Simulation summary

| Compound | Theory | Remark | Bond dissociation energy D_0 [eV] |
|---|---|---|---|
| gas-phase dissociation SiF3(OSiMe3) → SiF3 + OSiMe3 | CCSD(T)//ωB97X-D3(BJ) | not checked against measurements | 6.39 |